Computed values

| Formula | Space group | Theory | Remark | Lowest Γ-point phonon frequency excluding acoustic modes (imaginary reported as negative) [cm-1] |
|---|---|---|---|---|
| HfPt₂SSe₅ | Cm | PET-OMAD-S+D3(BJ) (machine-learned potential) | doubtful: it relaxed to a cell whose proportions differ from the given one's by over 8% | 44.17 |
| Pd₃AuZn | C2/c | PET-OMat-S (machine-learned potential) | - | 37.71 |
| ordered Sn₀.₅Si₃.₅C | Cm | MACE-MPA-0 (machine-learned potential) | - | 97.57 |
| CaCuBi | F-43m | PET-OMat-S (machine-learned potential) | - | 118.4 |
| CuB2GeO6 | R-3 | MACE-MPA-0 (machine-learned potential) | - | 166.5 |
| HgN4H8Cl2 | C2/m | PET-OMat-S+D3(BJ) (machine-learned potential) | - | 28.15 |
| CdPO₂F | P2₁/m | SevenNet-0+D3(BJ) (machine-learned potential) | doubtful: it relaxed to a cell whose proportions differ from the given one's by over 8% | -452.1 |
| Ca2CrAs3 | P-1 | MACE-MPA-0 (machine-learned potential) | - | 48.98 |